Calculated properties

tetragonal ZrTe (zirconium monotelluride) (I4_1md), (107) slab by r2SCAN+rVV10 -> γ_surf 1.40 J m-2
orthorhombic zirconium germanide (Zr6Ge5) (Ibam) by r²SCAN -> calculated band gap 0.00 eV
tetragonal CuAlSi2P4 (I-4) by r2SCAN+rVV10 -> bulk modulus 105 GPa
monoclinic strontium gadolinium magnesium oxide (Sr5GdMg6O12) (P2_1/m) by r²SCAN -> bulk modulus 110 GPa